TaMn2 in P63/mmc, -0.8% biaxial strain in the (0001) plane by CHGNet 0.3.0 (machine-learned potential) -> E_strained − E_unstrained 0.763 meV/atom, average of the two in-plane principal stresses (tension taken as positive) -0.897 GPa
Ru3Pt in Imm2, orthorhombic, +2.25% biaxial strain in the (001) plane, other dimensions held by PET-OMAD-S (machine-learned potential) -> E_strained − E_unstrained 30.07 meV/atom, average of the two in-plane principal stresses (tension taken as positive) 14.79 GPa
2H-WSe2, +1% biaxial strain in the (0001) plane by r2SCAN+rVV10 -> E_strained − E_unstrained 2.814 meV/atom, average of the two in-plane principal stresses (tension taken as positive) 2.259 GPa
ordered Ga0.8Al0.2P0.8As0.2 in Imm2, orthorhombic, +1.6% biaxial strain in the (001) plane, other dimensions held by GFN1-xTB (tight binding) -> E_strained − E_unstrained 5.199 meV/atom, average of the two in-plane principal stresses (tension taken as positive) 2.234 GPa
Ba2TiPbO6 in Amm2, orthorhombic, +3% biaxial strain in the (001) plane, other dimensions held by PBE -> E_strained − E_unstrained 18.99 meV/atom, average of the two in-plane principal stresses (tension taken as positive) 6.479 GPa
PbZnI4 in P3m1, trigonal, +2.4% biaxial strain in the (0001) plane, other dimensions held by CHGNet 0.3.0+D3(BJ) (machine-learned potential) -> E_strained − E_unstrained 5.662 meV/atom, average of the two in-plane principal stresses (tension taken as positive) 1.065 GPa
cubic BaTiO3 in Pm-3m, +3.6% shear strain between [001] and [110] by WC -> E_strained − E_unstrained 6.495 meV/atom, shear stress τ 4.574 GPa
HfSiO4 in Cmmm, +2.4% biaxial strain in the (001) plane by PET-MAD-S 1.6 (machine-learned potential) -> E_strained − E_unstrained 17.03 meV/atom, average of the two in-plane principal stresses (tension taken as positive) 10.72 GPa
Sc3BSn in Pm-3m, cubic, -2% uniaxial strain along [111] by PET-OMat-S (machine-learned potential) -> E_strained − E_unstrained 3.772 meV/atom, applied uniaxial stress (σ > 0 for tension) -2.985 GPa
YScSi2O7 in C2, +1.5% biaxial strain in the (001) plane by PBE -> E_strained − E_unstrained 3.497 meV/atom, average of the two in-plane principal stresses (tension taken as positive) 3.163 GPa
Fe2Ni3 in P-3m1, -1.5% biaxial strain in the (0001) plane by EAM (force field) -> E_strained − E_unstrained 6.279 meV/atom, average of the two in-plane principal stresses (tension taken as positive) -6.363 GPa
rhombohedral Sb in R-3m, +1.5% biaxial strain in the (11-20) plane by PBEsol (remark: doubtful) -> E_strained − E_unstrained 2.722 meV/atom